Calculated properties

1. CuMnVO4 (Cmcm), (111) surface, ending in half a plane of Mn over O: r2SCAN+U surface energy 0.72 J/m2
2. altaite (PbTe), Bi_Pb: DFT-HSE06 (remark: further charges may be stable) ε(+1/0) − Ev 1.15 eV, Ec − ε(+1/0) 0.00 eV
3. EuCo2As2 (I4/mmm), (101) surface, ending in half a plane of Eu over Co: DFT-r2SCAN surface relaxation Δz of the outer Eu atoms (relative to the slab center, outward positive) -0.17 Å
4. h-BN (P63/mmc), Be on B's site next to N on B's site: DFT-r2SCAN pair binding energy for (Be_B–N_B)^{+1} formed from Be_B^{0} + N_B^{+1} (positive = bound) 2.18 eV, pair binding energy for (Be_B–N_B)^{0} formed from Be_B^{-1} + N_B^{+1} (positive = bound) 1.50 eV, pair binding energy for (Be_B–N_B)^{-1} formed from Be_B^{-1} + N_B^{0} (positive = bound) 0.24 eV
5. YSbS3 (#11), electron trapped by its own lattice distortion: r2SCAN+rVV10 (remark: no self-trapped carrier was found) energy gain upon self-trapping 0.00 eV
6. C18H6Ca3O12(10-14) slab (#148), terminated by O (out of CaO), with HCO (out of H2C4O), a half layer of C4O2, HC3 (out of H2C4O), Ca (out of CaO) and 2 C beneath: r2SCAN+rVV10 theoretical E_gap at the surface 2.31 eV
7. Y6W0.75Te0.25O12 (#148), random solid solution: DFT-r2SCAN enthalpy of mixing 0.0 meV per atom, solid-solution interaction parameter W 0.003 eV per shared site, crystallographic density Dx 5.79 g cm⁻³, excess volume relative to Vegard's law 0.0 %
8. rock salt RbF, fluorine vacancy migration, singly positive: RPA+ on HSE06's orbitals migration barrier for a nearest-neighbor hop of 3.99 Å 0.65 eV